CaEu2V2O8 (space group R-3m) | r²SCAN | in-plane electron effective mass m*ab 2.5 m₀ | effective electron mass in the c direction 2.0 m₀
Mg2Mn3O8 (space group R3m) | r²SCAN+U | mean Bader atomic volume of magnesium 4.9 Å3 | mean Bader atomic volume of manganese 6.8 Å3 | mean Bader atomic volume of oxygen 13.7 Å3
Ca5Ga2As (space group I4/mcm) | r²SCAN | local magnetic moment on As 0.03 Bohr magnetons
Mg8RuGa2 (space group C2/m) | r²SCAN | Ru-4d N(EF) per eV per Ru atom 0.89 | Ga-4s N(EF) per eV per Ga atom 0.036 | Ga-4p N(EF) per eV per Ga atom 0.85